We ran HSE12s on SrAgAlGa5 (space group P4mm) and found that its average volume per atom is 20.9 A^3/atom.